Computed values

Q: What does r2SCAN+rVV10 give for the reaction SiHSiH3(g) + H* → SiH2(SiH3)* (insertion in a surface bond) at a surface Ge atom next to Si on H-covered Si(001)-2×1 (2.36 nm² cell)?
A: The r(Si-Ge), bond formed, in the product geometry is 2.38 Å and the r(Si-H), bond formed, in the product geometry is 1.49 Å.

Q: What does r2SCAN+rVV10 give for 5-atom silver cluster on the (110) surface of molybdenum (adsorbed without reacting with the surface) (remark: this method missed its lab check)?
A: The energy of the heaped or upright form less the flat-lying form is 0.97 eV.

Q: What does r2SCAN+rVV10 give for the etch step (*Si)GeH3 + H2O(g) → *SiH + GeH3(OH)(g) (H2O breaking the last Ge-Si back bond) on H-Si(111) surface with each top Si atom singly terminated (simulation cell of 1.15 nm²) (remark: not checked against measurements)?
A: The energy change on adsorption of the intact reactant (negative if bound) is -0.12 eV, the energy of the separated products relative to the separated reactants is 0.38 eV, the relative energy of the adsorbed product state (separated reactants = 0) is 0.18 eV and the energy required to desorb the volatile reaction product is 0.20 eV.

Q: What does RPBE//r2SCAN+rVV10 give for the reaction SiH2I2(g) → SiH2I* + I* (dissociative adsorption) at two bonded surface atoms (bare Ge and bare Ge) on otherwise H-covered Ge(110) (1.36 nm² cell) (remark: not checked against measurements)?
A: The energy of adsorption before reaction, with negative values for bound states is 0.21 eV and the E(product) − E(separated reactants) is -0.76 eV.

Task: estimate the LAK on r2SCAN geometries result for an In atom (bonded to 5 O; 2.71 Å from the defect) at an O vacancy holding two H (charge +2; as one H on metal and a hydroxyl; the missing O was bonded to 2 In, 1 Ga and 1 Zn; nearest metals Ga at 1.7 Å, Zn at 2.2 Å, In at 2.3 Å, In at 2.3 Å and In at 3.7 Å) in amorphous InGaZnO4 generated with a cooling rate of 270 K/ps (remark: such values missed their lab check, which had only other elements; a learned potential made the glass).
Answer: C_Q (e²qQ/h) of ¹¹⁵In -333 MHz

Task: estimate the PBEsol result for an individual Co adatom on Ru(0001) in the presence of 0.25 ML of coadsorbed C (remark: not checked against measurements; the added element's arrangement is assumed).
Answer: hopping barrier along the easiest diffusion direction 0.822 eV

Task: estimate the HSE06 on r2SCAN geometries result for an O atom (bonded to 2 In and 2 Zn; 2.37 Å from the defect) at interstitial H (charge -1; as H on metal; nearest metals In at 1.7 Å, Zn at 2.4 Å, Zn at 2.4 Å, Zn at 2.5 Å and In at 2.8 Å) in amorphous multicomponent oxide with In, Ga and Zn cations in a mole ratio of 3:1:2 (remark: such values missed their lab check; a learned potential made the glass; usually not the lowest form at this charge; the sign means little, as η is near 1).
Answer: ¹⁷O NMR quadrupolar coupling parameter C_Q 2.63 MHz

Q: What does r2SCAN ΔSCF give for a substitutional niobium impurity at the tin site (NbSn) in rutile SnO2 (charge +1, atom: O with 1 Nb at 1.99 Å and 2 Sn at 2.11 to 2.12 Å, 2.0 Å from the defect) (remark: such values missed their lab check)?
A: The O 1s binding energy shift with respect to the pristine bulk is 0.45 eV, the initial-state component of the oxygen 1s XPS chemical shift, referenced to the defect-free host is 0.68 eV and the final-state relaxation contribution to the O 1s BE shift from the perfect-lattice value is -0.23 eV.

Q: What does r2SCAN-D4/SMD//B3LYP-D4 give for the aqueous cleavage of the B-N bond of B(NH2)(OH)-NHB(NH2)2 (a cluster model of boron nitride) by acid hydrolysis with H3O⁺ (3 additional explicit water molecules, 1 M etchant, associative mechanism) (remark: this method missed its lab check; probably overstates the barrier, as another protonated group would leave first)?
A: The largest free energy barrier at 25 °C measured from the reactants or any preceding minimum is 33.9 kJ mol⁻¹ and the log10 of the reaction rate per bond in 1/s from the Eyring equation at 25 °C with 1 M etchant is 6.9.

Task: estimate the r2SCAN-D4//ωB97X-D3(BJ) result for the gas-phase dissociative electron attachment e⁻ + SiH3(Me-amd) → SiH2(Me-amd)⁻ + H (Me-amd: N,N'-dimethylacetamidinato) (remark: not checked against measurements).
Answer: Eth (thermochemical, 0 K) 2.27 eV

Task: estimate the HSE06 on r2SCAN geometries result for an O atom (bonded to 2 In and 1 Ga; 3.92 Å from the defect) at an O vacancy holding one H (charge +1; as H on metal; the missing O was bonded to 2 In and 2 Ga; nearest metals Ga at 1.8 Å, Ga at 2.2 Å, In at 2.3 Å, In at 2.7 Å and Ga at 3.5 Å) in In-Ga-O in the amorphous phase (In:Ga at. ratio 1:2) (remark: such values missed their lab check; a learned potential made the glass; includes a lasting rearrangement of the glass).
Answer: ¹⁷O NMR quadrupolar coupling parameter C_Q 6.29 MHz

Q: What does PBE0-D3(BJ)//ωB97X-D3(BJ) give for Ru(C2H4)⁻ formation through loss of neutral CO in DEA to gaseous Ru(C2H4)(CO) (remark: not checked against measurements; a ground state's spin is unsure)?
A: The Eth (thermochemical, 0 K) is 1.61 eV.